First-principles data

- Ti-N-Mo glass (38 at.% N and 8 at.% Mo, balance Ti): r2SCAN (remark: a learned potential made the glass) mass density ρ_m 5.368 g/cc, ⟨CN⟩ 9.96, mean nearest-neighbour bond distance 2.554 Å, formation energy relative to the pure elements -1.18 eV/atom
- glassy Ni-Nb (26 at.% Nb, balance Ni): r2SCAN (remark: a learned potential made the glass) mass density ρ_m 9.056 g/cc, ⟨CN⟩ 12.2, mean nearest-neighbour bond distance 2.586 Å, formation energy relative to the pure elements -0.121 eV/atom
- zinc germanium indium tin oxide glass (Zn₀.₅Ge₀.₂₆In₀.₁₃Sn₀.₁₁O₁.₄₃₅): r2SCAN+rVV10 (remark: a learned potential made the glass) mass density ρ_m 5.619 g/cc, modulus of elasticity in tension 96.5 GPa, mean cationic coordination number ⟨CN⟩ 4.73, mean nearest-neighbour bond distance 1.983 Å, formation energy relative to the pure elements -1.69 eV/atom
- Se-Ge-As glass (29 at.% Ge and 25 at.% As, balance Se): r2SCAN+rVV10 (remark: a learned potential made the glass) mass density ρ_m 4.506 g/cc, modulus of elasticity in tension 23.6 GPa, ⟨CN⟩ 2.83, mean nearest-neighbour bond distance 2.430 Å, formation energy relative to the pure elements -0.0978 eV/atom
- Se-Ge-Sb glass (25 at.% Ge and 5 at.% Sb, balance Se): r2SCAN+rVV10 (remark: a learned potential made the glass) mass density ρ_m 4.280 g/cc, modulus of elasticity in tension 15.3 GPa, ⟨CN⟩ 2.55, mean nearest-neighbour bond distance 2.408 Å, formation energy relative to the pure elements -0.171 eV/atom
- lanthanum zirconium aluminum oxide glass (La₀.₅₆Zr₀.₂₅Al₀.₁₉O₁.₆₂₅): r2SCAN+rVV10 (remark: a learned potential made the glass) mass density ρ_m 5.501 g/cc, modulus of elasticity in tension 89.1 GPa, mean cationic coordination number ⟨CN⟩ 6.09, mean nearest-neighbour bond distance 2.304 Å, formation energy relative to the pure elements -3.62 eV/atom
- amorphous Nb40Ta30Ti23Si7 oxide: r2SCAN+rVV10 (remark: a learned potential made the glass) mass density ρ_m 5.139 g/cc, modulus of elasticity in tension 79.4 GPa, mean cationic coordination number ⟨CN⟩ 5.43, mean nearest-neighbour bond distance 1.929 Å, formation energy relative to the pure elements -2.98 eV/atom
- zinc gallium silicon oxide glass (Zn₀.₄₇Ga₀.₄Si₀.₁₃O₁.₃₃): r2SCAN+rVV10 (remark: a learned potential made the glass) mass density ρ_m 4.824 g/cc, modulus of elasticity in tension 87.4 GPa, mean cationic coordination number ⟨CN⟩ 4.21, mean nearest-neighbour bond distance 1.892 Å, formation energy relative to the pure elements -1.98 eV/atom
- glassy Ni-Fe-Si-B (33 at.% Fe, 17 at.% Si and 14 at.% B, balance Ni): r2SCAN (remark: a learned potential made the glass) mass density ρ_m 7.241 g/cc, ⟨CN⟩ 11.9, mean nearest-neighbour bond distance 2.451 Å, formation energy relative to the pure elements -0.159 eV/atom
- germanium tantalum hafnium oxide glass (Ge₀.₅₂Ta₀.₃Hf₀.₁₈O₂.₁₅): r2SCAN+rVV10 (remark: a learned potential made the glass) mass density ρ_m 5.830 g/cc, modulus of elasticity in tension 75.4 GPa, mean cationic coordination number ⟨CN⟩ 5.01, mean nearest-neighbour bond distance 1.901 Å, formation energy relative to the pure elements -2.47 eV/atom
- amorphous Ta54Ge22Nb18Pb6 oxide: r2SCAN+rVV10 (remark: a learned potential made the glass) mass density ρ_m 6.210 g/cc, modulus of elasticity in tension 81.6 GPa, mean cationic coordination number ⟨CN⟩ 5.42, mean nearest-neighbour bond distance 1.981 Å, formation energy relative to the pure elements -2.68 eV/atom
- amorphous Sn75Ga13Zn12 oxide: r2SCAN+rVV10 (remark: a learned potential made the glass) mass density ρ_m 6.344 g/cc, modulus of elasticity in tension 126 GPa, mean cationic coordination number ⟨CN⟩ 5.57, mean nearest-neighbour bond distance 2.040 Å, formation energy relative to the pure elements -1.75 eV/atom